Within r2SCAN+rVV10, a neutral missing Si atom in Zr6MnSi2 (#157) (27-atom supercell, elemental reference states) is found to have a formation energy of 3.59 eV. Within r²SCAN, a neutral Rh-on-Si antisite in YRh4Si2 (P42/mnm) (28-atom cell, from the pure elements) is found to have a formation energy of 2.79 eV. Within HSE, a neutral Cs vacancy (7-fold site) in Cs2AgCl (Cmcm) (40-atom cell, from the pure elements) (remark: doubtful: it includes the strain energy of another functional's geometry) is found to have a formation energy of 1.03 eV. Within GGA-PBEsol, a neutral missing Zn atom in MnCoPtZn (#216) (32-atom supercell, elemental reference states) is found to have a formation energy of 2.48 eV. Within GGA-PBEsol, the neutral H interstitial in Zn2PBr (#122) (32-atom supercell, elemental reference states) is found to have a formation energy of 1.63 eV. Neutral W on the Ta site (site 1 of 3) in Ta5W3 (#123) (supercell of 32 atoms, under tantalum-rich conditions) was studied in r²SCAN, where its formation energy equals 0.26 eV. A neutral missing Si atom (site 2 of 3) in Zr2Pt3PdSi4 (#115) (40-atom supercell, elemental reference states) was studied in HSE (remark: doubtful: it includes the strain energy of another functional's geometry), where its formation energy equals 1.94 eV. Within HSE, the neutral H interstitial in Cd2HgSeTe2 (#156) (36-atom supercell, elemental reference states) (remark: doubtful: it includes the strain energy of another functional's geometry) is found to have a formation energy of 1.86 eV.